Relaxed structures from a DFT study of O on As's site at the Ga core of the Frank partial of vacancy type in GaAs (F-43m)

They can include metastable forms and reference structures, such as a clean host or a free molecule. Learned potentials proposed many of the starting structures, and made any amorphous part.

The defect in the dipole's cell (As307Ga308O, charge +1), relaxed in r2SCAN:
616
Lattice="21.3215 -21.2769 -1.8854 20.0624 21.2769 1.9412 0 0 16.0337" pbc="T T T"
Ga 30.568 -4.105 -0.288
Ga 26.267 -11.072 0.031
As 26.243 -8.62 0.037
Ga 28.483 -7.68 0.013
As 32.991 -7.385 -0.025
Ga 7.861 -6.641 0.043
Ga 35.235 -6.266 0.014
As 28.46 -5.278 0.004
As 7.914 -4.172 0.032
Ga 10.278 -3.616 -0.032
Ga 3.358 -2.958 0.032
As 24.1 -2.117 0.041
As 3.502 -0.474 0.043
As 19.114 -18.334 0.097
Ga 21.5 -17.578 0.097
As 21.578 -15.118 0.074
Ga 23.934 -14.349 0.061
Ga 16.942 -14.093 0.08
As 23.95 -11.89 0.051
As 16.993 -11.63 0.071
Ga 19.338 -10.946 0.066
Ga 12.424 -10.398 0.078
As 19.366 -8.497 0.064
As 12.441 -7.944 0.089
Ga 21.686 -7.757 0.055
Ga 14.809 -7.384 0.059
As 21.694 -5.313 0.057
As 14.847 -4.953 0.061
Ga 23.99 -4.549 0.051
Ga 17.192 -4.322 0.068
As 35.297 -3.712 0.067
Ga 37.689 -2.825 0.066
As 17.252 -1.903 0.09
Ga 19.568 -1.17 0.071
Ga 26.362 -1.239 0.055
Ga 12.709 -0.592 0.095
As 37.744 -0.332 0.056
Ga 14.959 2.124 0.217
As 12.605 1.739 0.872
Ga 9.47 7.554 1.786
As 31.865 -4.268 1.878
As 27.826 -1.995 1.947
As 7.357 6.173 1.938
As 14.085 7.667 1.923
As 9.524 10.016 1.872
Ga 11.648 11.372 1.88
Ga 27.458 -14.303 2.035
As 27.466 -11.802 2.04
Ga 29.678 -10.641 2.012
As 29.75 -8.177 2.023
Ga 25.132 -7.779 2.045
Ga 31.874 -6.779 2.035
As 25.158 -5.327 2.035
Ga 27.422 -4.407 2.018
As 4.504 -3.839 2.034
Ga 6.894 -3.169 2.035
Ga 34.024 -2.902 2.04
As 7.176 -0.656 2.023
As 34.084 -0.284 2.039
Ga 4.818 0.314 2.022
Ga 31.886 0.984 2.026
As 23 1.174 2.045
Ga 25.308 1.947 2.03
As 4.971 2.814 2.011
As 32.157 3.47 2.015
Ga 7.378 3.598 2.018
Ga 34.538 4.051 2.036
As 25.307 4.353 2.022
As 18.539 4.528 2.044
Ga 27.653 4.915 2.014
Ga 20.828 5.302 2.027
As 34.646 6.531 2.017
As 27.725 7.35 2.001
As 20.843 7.742 1.993
Ga 30.1 7.866 2.008
Ga 23.159 8.474 1.997
Ga 16.333 8.588 1.963
As 30.119 10.322 1.999
As 23.183 10.919 1.982
As 16.299 11.033 1.952
Ga 25.524 11.599 1.987
Ga 18.607 11.866 1.963
As 25.558 14.048 1.977
As 18.63 14.325 1.956
Ga 20.975 15.104 1.967
As 21.046 17.564 1.961
As 22.684 -18.408 2.105
Ga 17.941 -17.481 2.097
As 25.116 -15.153 2.068
As 18.059 -15.005 2.082
Ga 20.421 -14.275 2.079
As 20.47 -11.813 2.069
As 13.541 -11.327 2.072
Ga 22.806 -11.05 2.058
Ga 15.893 -10.708 2.075
As 22.825 -8.592 2.056
As 15.916 -8.259 2.075
As 8.954 -7.567 2.055
Ga 18.262 -7.616 2.069
Ga 11.303 -6.958 2.063
As 18.292 -5.18 2.075
As 11.324 -4.475 2.069
Ga 20.606 -4.452 2.066
Ga 13.733 -4.109 2.067
As 20.697 -2.016 2.067
As 13.715 -1.715 2.076
Ga 23.005 -1.253 2.052
Ga 16.093 -1.068 2.084
Ga 38.975 0.467 2.065
As 16.261 1.324 2.094
Ga 18.529 2.097 2.064
Ga 13.993 5.271 2.127
As 11.572 4.746 2.537
As 12.75 1.502 3.387
As 10.848 6.882 3.663
Ga 12.879 8.307 3.893
As 12.858 10.751 3.9
Ga 15.107 11.788 3.943
As 15.112 14.273 3.925
Ga 17.446 15.131 3.949
Ga 26.269 -11.051 4.044
As 26.275 -8.591 4.045
As 12.443 -7.93 4.045
Ga 28.508 -7.604 4.022
As 33.053 -7.454 4.039
As 28.512 -5.203 4.025
Ga 24.029 -4.553 4.047
Ga 30.558 -3.889 3.965
As 35.253 -3.725 4.038
Ga 3.354 -2.962 4.03
As 24.156 -2.119 4.039
Ga 29.571 -1.698 4.007
Ga 26.437 -1.251 4.019
As 3.507 -0.479 4.002
Ga 1.173 0.397 4
As 30.552 0.499 4.038
Ga 35.369 0.53 4.046
As 26.424 1.131 4.035
Ga 15.045 2.122 4.029
As 8.556 2.608 4.046
As 35.62 3.058 4.035
Ga 3.753 3.647 3.998
As 28.741 4.116 4.043
As 21.919 4.45 4.038
Ga 31.126 4.48 4.034
Ga 24.227 5.182 4.045
Ga 17.432 5.353 4.046
As 31.21 6.938 4.016
Ga 33.57 7.493 4.023
As 24.272 7.614 4.003
As 17.434 7.787 3.988
Ga 26.61 8.269 3.985
Ga 19.732 8.588 3.998
As 26.638 10.704 3.986
As 19.741 11.037 3.976
Ga 29.011 11.25 4.001
Ga 22.07 11.794 3.983
As 22.114 14.251 3.974
Ga 24.47 14.964 3.984
As 17.506 17.602 3.962
Ga 19.88 18.403 3.961
As 19.982 20.878 3.953
As 19.109 -18.338 4.102
Ga 21.498 -17.58 4.107
As 21.579 -15.118 4.085
Ga 23.935 -14.345 4.075
Ga 16.942 -14.097 4.083
As 23.955 -11.881 4.063
As 16.996 -11.633 4.076
Ga 19.342 -10.944 4.073
Ga 12.43 -10.383 4.06
As 19.374 -8.495 4.071
Ga 21.696 -7.754 4.062
Ga 14.807 -7.362 4.085
Ga 7.853 -6.638 4.06
Ga 35.251 -6.252 4.053
As 21.723 -5.309 4.061
As 14.838 -4.926 4.095
Ga 17.189 -4.317 4.079
As 7.899 -4.165 4.063
Ga 37.621 -2.838 4.063
As 17.258 -1.898 4.071
Ga 19.575 -1.163 4.064
Ga 12.713 -0.784 4.134
As 37.714 -0.344 4.054
Ga 8.251 0.107 4.148
As 19.571 1.268 4.094
Ga 21.872 2.016 4.051
As 15.169 4.516 4.088
Ga 10.268 -3.64 4.176
Ga 11.028 3.092 4.251
As 10.356 -1.222 4.815
Ga 28.627 1.827 4.799
Ga 9.557 7.318 5.788
As 9.591 9.869 5.831
As 7.348 6.139 5.901
As 13.979 7.551 5.93
Ga 11.666 11.32 5.921
Ga 27.493 -14.319 6.047
As 27.483 -11.812 6.035
Ga 29.71 -10.678 5.957
As 29.766 -8.197 6.003
Ga 31.869 -6.769 6.037
Ga 27.438 -4.394 6.045
As 31.864 -4.254 6.044
As 4.467 -3.855 6.042
As 27.796 -1.97 6.045
As 34.132 -0.332 6.049
Ga 4.672 0.335 6.031
Ga 31.949 0.884 6.04
Ga 25.244 1.885 6.039
As 4.956 2.817 6
As 32.158 3.419 6.03
Ga 7.38 3.593 6.019
Ga 34.528 4.034 6.035
As 25.353 4.321 6.028
Ga 27.675 5.059 6.025
Ga 20.81 5.293 6.043
As 34.647 6.52 6.026
As 27.709 7.455 6.012
As 20.854 7.736 5.999
Ga 30.104 7.883 6.015
Ga 16.238 8.53 5.977
Ga 23.167 8.477 6.004
As 30.128 10.336 6.007
As 23.183 10.919 5.99
As 16.263 10.997 5.956
Ga 25.528 11.579 5.997
Ga 18.578 11.848 5.973
As 25.556 14.034 5.991
As 18.608 14.312 5.96
Ga 20.957 15.094 5.971
As 21.038 17.557 5.967
As 22.696 -18.405 6.113
Ga 17.939 -17.478 6.1
As 25.136 -15.151 6.075
As 18.058 -15.001 6.089
Ga 20.419 -14.271 6.086
As 20.473 -11.809 6.077
As 13.532 -11.305 6.076
Ga 22.808 -11.043 6.067
Ga 15.892 -10.72 6.078
As 22.837 -8.584 6.064
As 15.919 -8.276 6.076
Ga 25.147 -7.769 6.051
As 8.968 -7.574 6.061
Ga 18.262 -7.619 6.074
Ga 11.353 -7.088 6.077
As 25.172 -5.317 6.053
As 18.297 -5.185 6.076
As 11.409 -4.661 6.084
Ga 20.614 -4.457 6.065
Ga 13.744 -4.005 6.101
Ga 6.835 -3.17 6.064
Ga 34.049 -2.948 6.054
As 20.7 -2.024 6.067
As 13.86 -1.561 6.142
Ga 23.026 -1.266 6.055
Ga 16.209 -1.023 6.088
As 6.927 -0.641 6.084
Ga 38.967 0.459 6.06
As 22.961 1.16 6.051
As 16.06 1.38 6.136
Ga 18.394 2.116 6.081
As 18.508 4.543 6.072
Ga 13.89 5.097 6.068
As 12.113 3.44 6.381
As 10.386 -1.186 7.342
Ga 28.628 1.829 7.273
As 10.705 6.861 7.845
Ga 12.82 8.214 7.936
As 12.857 10.679 7.934
Ga 26.283 -11.051 8.044
As 26.284 -8.593 8.05
Ga 28.533 -7.637 8.027
As 33.047 -7.44 8.049
As 28.525 -5.226 8.05
As 7.914 -4.172 8.048
Ga 10.278 -3.616 7.985
Ga 3.352 -2.959 8.046
Ga 8.337 0.204 7.963
Ga 1.171 0.4 8.032
As 30.55 0.5 8.039
As 26.425 1.136 8.044
As 8.59 2.816 8.046
As 35.621 3.056 8.036
Ga 3.774 3.65 8.004
As 28.741 4.122 8.012
As 21.927 4.447 8.039
Ga 31.127 4.482 8.021
Ga 24.232 5.181 8.012
As 31.211 6.94 8.019
Ga 33.567 7.509 8.021
As 24.27 7.612 8.011
As 17.435 7.794 7.981
Ga 26.608 8.266 8.035
Ga 19.733 8.587 7.991
As 26.635 10.7 8.013
As 19.735 11.036 7.98
Ga 29.006 11.247 8.009
Ga 15.094 11.769 7.957
Ga 22.064 11.789 7.99
As 22.098 14.245 7.981
As 15.12 14.258 7.951
Ga 24.452 14.953 7.988
Ga 17.446 15.132 7.964
As 17.486 17.605 7.956
Ga 19.868 18.406 7.965
As 19.997 20.882 7.957
As 19.116 -18.332 8.102
Ga 21.502 -17.574 8.108
As 21.583 -15.113 8.088
Ga 23.941 -14.34 8.076
Ga 16.944 -14.091 8.091
As 23.964 -11.878 8.066
As 16.996 -11.628 8.086
Ga 19.341 -10.943 8.08
Ga 12.424 -10.397 8.094
As 19.372 -8.493 8.077
As 12.441 -7.943 8.106
Ga 21.694 -7.752 8.065
Ga 14.809 -7.383 8.075
Ga 7.86 -6.642 8.059
Ga 35.25 -6.25 8.071
As 21.719 -5.307 8.068
As 14.847 -4.952 8.076
Ga 24.025 -4.551 8.058
Ga 17.193 -4.321 8.08
Ga 30.559 -3.892 8.124
As 35.253 -3.723 8.078
Ga 37.621 -2.839 8.072
As 24.154 -2.117 8.069
As 17.258 -1.902 8.101
Ga 29.572 -1.699 8.063
Ga 19.576 -1.17 8.077
Ga 26.434 -1.245 8.064
Ga 12.707 -0.59 8.111
As 3.502 -0.474 8.058
As 37.715 -0.345 8.066
Ga 35.37 0.528 8.053
As 19.577 1.261 8.052
Ga 21.876 2.013 8.055
As 15.103 4.541 8.115
Ga 17.382 5.361 8.079
Ga 14.955 2.134 8.232
Ga 10.734 4.35 8.162
As 12.603 1.741 8.888
Ga 9.468 7.562 9.802
As 14.077 7.68 9.949
As 9.524 10.022 9.893
Ga 11.665 11.343 9.93
Ga 29.677 -10.64 10.034
Ga 25.132 -7.778 10.049
Ga 27.421 -4.407 10.049
As 4.504 -3.838 10.047
Ga 6.894 -3.169 10.05
As 7.176 -0.656 10.039
Ga 4.818 0.315 10.037
As 4.971 2.815 10.026
As 32.158 3.47 10.044
Ga 7.379 3.6 10.034
Ga 34.538 4.052 10.028
As 25.307 4.352 10.039
Ga 27.653 4.915 10.042
Ga 20.827 5.303 10.04
As 7.358 6.176 9.954
As 34.647 6.532 10.025
As 27.725 7.35 10.025
As 20.841 7.743 10.007
Ga 30.1 7.866 10.023
Ga 23.158 8.474 10.012
Ga 16.326 8.597 9.982
As 30.12 10.322 10.015
As 23.182 10.919 9.997
As 16.288 11.043 9.971
Ga 25.522 11.599 10.006
Ga 18.599 11.87 9.982
As 25.557 14.047 9.994
As 18.617 14.328 9.975
Ga 20.964 15.102 9.984
As 21.039 17.562 9.972
As 22.684 -18.405 10.118
Ga 17.961 -17.465 10.104
As 25.116 -15.153 10.083
As 18.066 -14.994 10.095
Ga 20.427 -14.269 10.093
Ga 27.458 -14.302 10.051
As 20.473 -11.808 10.083
As 27.466 -11.801 10.056
As 13.541 -11.331 10.087
Ga 22.808 -11.047 10.07
Ga 15.893 -10.71 10.089
As 22.825 -8.59 10.066
As 15.916 -8.26 10.09
As 29.749 -8.176 10.055
As 8.954 -7.567 10.071
Ga 18.262 -7.617 10.081
Ga 11.303 -6.959 10.08
Ga 31.874 -6.78 10.059
As 25.157 -5.327 10.063
As 18.292 -5.181 10.084
As 11.324 -4.476 10.086
Ga 20.606 -4.453 10.069
Ga 13.733 -4.109 10.082
Ga 34.023 -2.901 10.072
As 20.698 -2.017 10.073
As 27.825 -1.995 10.127
As 13.714 -1.714 10.09
Ga 23.005 -1.253 10.06
Ga 16.092 -1.067 10.093
As 34.084 -0.283 10.06
Ga 38.976 0.468 10.056
Ga 31.886 0.985 10.051
As 23 1.174 10.061
As 16.26 1.326 10.105
Ga 25.308 1.946 10.051
Ga 18.528 2.099 10.076
As 18.537 4.529 10.057
Ga 13.991 5.282 10.147
As 31.864 -4.268 10.215
As 11.571 4.75 10.556
As 12.749 1.503 11.402
As 10.845 6.886 11.681
Ga 12.88 8.305 11.934
Ga 28.457 -7.646 12.036
Ga 3.358 -2.961 12.044
Ga 26.366 -1.245 12.029
As 3.507 -0.478 12.016
Ga 1.174 0.401 12.011
Ga 35.424 0.593 12.001
Ga 15.045 2.12 12.043
As 35.639 3.098 12.033
Ga 3.754 3.648 12.012
As 31.207 6.939 12.034
Ga 33.57 7.488 12.035
As 24.271 7.616 12.017
As 17.433 7.786 12.002
Ga 26.611 8.266 12.007
Ga 19.731 8.587 12.014
As 12.859 10.749 11.959
As 26.638 10.702 12.004
As 19.741 11.037 11.99
Ga 29.011 11.25 12.016
Ga 15.108 11.788 11.977
Ga 22.07 11.793 11.999
As 15.111 14.273 11.978
As 22.113 14.251 11.988
Ga 24.469 14.965 11.999
Ga 17.446 15.13 11.981
As 17.503 17.602 11.953
Ga 19.879 18.404 11.972
As 19.982 20.879 11.962
As 19.114 -18.326 12.119
Ga 21.503 -17.579 12.124
As 21.577 -15.119 12.101
Ga 23.932 -14.352 12.091
Ga 16.944 -14.098 12.099
As 23.942 -11.891 12.079
As 16.993 -11.635 12.091
Ga 26.254 -11.071 12.058
Ga 19.339 -10.947 12.088
Ga 12.43 -10.388 12.076
As 26.233 -8.617 12.058
As 19.368 -8.498 12.085
As 12.443 -7.934 12.061
Ga 21.689 -7.759 12.073
Ga 14.807 -7.365 12.1
As 32.997 -7.4 12.113
Ga 7.854 -6.637 12.076
Ga 35.236 -6.27 12.111
As 21.698 -5.314 12.072
As 28.445 -5.255 12.071
As 14.838 -4.929 12.109
Ga 23.994 -4.552 12.054
Ga 17.188 -4.319 12.091
As 7.9 -4.164 12.079
As 35.291 -3.715 12.052
Ga 37.684 -2.824 12.072
As 24.102 -2.12 12.068
As 17.252 -1.899 12.08
Ga 19.567 -1.164 12.069
Ga 12.714 -0.783 12.15
As 37.742 -0.33 12.064
As 30.554 0.422 12.059
As 26.407 1.133 12.063
As 19.567 1.267 12.106
Ga 21.867 2.016 12.065
As 8.556 2.609 12.062
As 28.745 4.079 12.06
As 15.169 4.515 12.103
As 21.917 4.45 12.052
Ga 31.122 4.484 12.05
Ga 24.224 5.185 12.059
Ga 17.432 5.352 12.061
Ga 10.268 -3.64 12.192
Ga 8.251 0.107 12.164
Ga 29.64 -1.82 12.264
Ga 11.028 3.092 12.268
Ga 30.564 -4.105 12.372
As 10.357 -1.222 12.831
Ga 28.631 1.78 12.815
Ga 9.557 7.312 13.805
As 7.345 6.136 13.918
As 9.591 9.864 13.852
Ga 29.687 -10.728 13.973
As 29.686 -8.264 14.019
Ga 4.671 0.335 14.047
As 4.954 2.816 14.016
As 32.163 3.43 14.047
Ga 7.378 3.591 14.035
As 25.346 4.329 14.045
Ga 27.68 5.033 14.041
As 34.647 6.519 14.043
As 27.711 7.435 14.028
As 13.987 7.536 13.956
As 20.855 7.734 14.014
Ga 30.101 7.883 14.032
Ga 16.245 8.52 13.996
Ga 23.167 8.477 14.019
As 30.126 10.336 14.024
As 23.184 10.919 14.006
As 16.274 10.986 13.976
Ga 11.65 11.347 13.97
Ga 25.529 11.581 14.013
Ga 18.586 11.843 13.992
As 25.557 14.035 14.006
As 18.62 14.309 13.979
Ga 20.967 15.095 13.988
As 21.045 17.558 13.977
As 22.693 -18.406 14.133
Ga 17.958 -17.465 14.126
As 25.128 -15.16 14.093
As 18.061 -14.994 14.109
Ga 20.42 -14.272 14.104
Ga 27.484 -14.335 14.065
As 20.466 -11.812 14.095
As 27.461 -11.835 14.053
As 13.53 -11.311 14.094
Ga 22.798 -11.052 14.084
Ga 15.89 -10.724 14.096
As 22.813 -8.596 14.081
As 15.916 -8.28 14.093
Ga 25.118 -7.788 14.068
As 8.968 -7.574 14.078
Ga 18.259 -7.623 14.091
Ga 11.353 -7.089 14.093
Ga 31.668 -6.74 14.052
As 25.094 -5.339 14.071
As 18.286 -5.189 14.093
O 31.265 -4.845 14.057
As 11.41 -4.662 14.1
Ga 20.599 -4.459 14.082
Ga 27.339 -4.431 14.063
Ga 13.745 -4.006 14.117
As 4.468 -3.853 14.058
Ga 6.836 -3.17 14.081
Ga 34.614 -2.572 14.075
As 20.664 -2.026 14.084
As 27.663 -1.991 14.062
Ga 22.975 -1.263 14.072
Ga 16.211 -1.027 14.104
As 6.927 -0.64 14.1
As 34.225 -0.149 14.067
Ga 38.984 0.476 14.076
Ga 31.909 0.914 14.056
As 22.949 1.163 14.067
Ga 25.229 1.9 14.056
Ga 18.394 2.112 14.096
Ga 34.54 4.035 14.052
As 18.509 4.539 14.086
Ga 13.893 5.084 14.089
Ga 20.81 5.291 14.058
As 13.861 -1.562 14.158
As 16.06 1.376 14.15
As 12.112 3.431 14.399
Ga 28.631 1.781 15.292
As 10.387 -1.186 15.358
Ga 29.642 -1.82 15.84
As 10.704 6.854 15.86
Ga 8.337 0.203 15.98
As 26.407 1.138 16.05
Ga 3.771 3.644 16.023
As 28.744 4.085 16.028
Ga 31.123 4.485 16.039
Ga 24.23 5.184 16.031
As 31.207 6.941 16.035
Ga 33.566 7.502 16.042
As 24.269 7.615 16.029
As 17.443 7.785 15.998
Ga 12.82 8.204 15.953
Ga 26.61 8.263 16.046
Ga 19.739 8.583 16.009
As 12.863 10.673 15.951
As 26.636 10.698 16.027
As 19.743 11.032 15.997
Ga 29.005 11.248 16.026
Ga 15.104 11.751 15.974
Ga 22.07 11.789 16.007
As 15.143 14.243 15.968
As 22.105 14.245 15.997
Ga 24.457 14.955 16.004
Ga 17.467 15.133 15.98
As 17.517 17.609 15.973
Ga 19.895 18.41 15.982
As 20.007 20.885 15.973
Ga 1.171 0.4 16.054
As 30.553 0.423 16.051
Ga 35.425 0.591 16.132
As 19.573 1.26 16.071
Ga 21.871 2.014 16.074
As 8.588 2.814 16.063
As 35.638 3.094 16.072
As 21.925 4.448 16.057
As 15.109 4.53 16.133
Ga 17.387 5.353 16.096
Ga 10.734 4.344 16.178
